Simulation summary

The (11-20) surface of wurtzite GaP in P63mc (11.6 Å film) was studied in HSE06@PBE, where its ionization potential (IP) equals 5.82 eV. In the lab, GaP (F-43m) shows an ionisation energy of 5.83 eV (photothreshold).
CsI(001) in No. 225 (7.6 Å film) was studied in PBE, where its surface energy equals 0.06 J/m².
Neutral antisite La on the Nb sublattice (La(Nb)) (site 2 of 2) in LaYNb2O8 in No. 5 (24-atom cell, from the pure elements) was studied in PBEsol, where its defect formation energy equals 4.25 eV.
Within r2SCAN, WMoO6 in No. 6 is found to have a calculated bandgap energy of 1.64 eV.
Within r2SCAN+D3(BJ), neutral antisite In on the Se sublattice (In(Se)) (site 2 of 2) in γ-InSe (28-atom cell, In-rich) (remark: doubtful) is found to have a defect formation energy of 1.88 eV.
Within PBEsol, bcc Li(110) (4.9 Å film) is found to have a ⟨dNN⟩ of 2.842 Å, a slab thickness d between the centres of the outermost atoms of 2.264 Å and a minimum interatomic distance of 2.842 Å.
A neutral O vacancy (next to 1 Ge and 2 Hf) in Hf2SnGeO8 in Cmmm (24-atom cell) was studied in r2SCAN, where its average outward movement of the atoms coordinating the defect site equals -0.158 Å and its largest displacement magnitude among host-lattice atoms equals 0.626 Å.
Within optB88-vdW, LaCo3NiZn in No. 187 is found to have a near-Fermi-level density of states (DOS, window half-width ≈ 0.4 eV) of 1.094 states/eV per atom, a spin polarisation in the vicinity of the Fermi level of -52.03 % and a maximum spin magnetic moment on a single atom of 1.164 Bohr magnetons.